PBEsol gives polar o-Hf0.5Zr0.5O2 with 18.8% of the cations replaced by Fe and 4.69% of the O sites left vacant as compensation (fully relaxed Hf13Zr13Fe6O61 supercell, one special quasi-random structure) (remark: not checked against measurements; the gap is narrow, which makes responses unsure; an electronic state is unsure) an arithmetic mean of the Voigt and Reuss bulk moduli of 184 GPa and a shear modulus (Voigt–Reuss–Hill average) of 80 GPa.
HSE06 predicts that polar orthorhombic (Pca21) Hf0.5Zr0.5O2 with La on 6.25% of the cation sites, Ga on 6.25% of the cation sites and compensating vacancies on 3.12% of the O sites (stress-free, one quasi-random Hf14Zr14La2Ga2O62 cell) (remark: not checked against measurements) has an arithmetic mean of the Voigt and Reuss bulk moduli of 189 GPa and a shear modulus (Voigt–Reuss–Hill average) of 91 GPa.
r2SCAN gives orthorhombic Pca2_1 Hf0.5Zr0.5O2 with La and Ga on 3.12% and 3.12% of the cation sites and compensating V_O on 1.56% of the O sites (fully relaxed Hf15Zr15LaGaO63 supercell, one special quasi-random structure) (remark: not checked against measurements) an arithmetic mean of the Voigt and Reuss bulk moduli of 194 GPa and a shear modulus (Voigt–Reuss–Hill average) of 103 GPa.
LDA predicts that polar o-Hf0.75Zr0.25O2 with 6.25% of the cations replaced by Ga and 1.56% of the O sites left vacant as compensation (fully relaxed Hf23Zr7Ga2O63 supercell, one special quasi-random structure) (remark: not checked against measurements) has an arithmetic mean of the Voigt and Reuss bulk moduli of 223 GPa and a shear modulus (Voigt–Reuss–Hill average) of 101 GPa.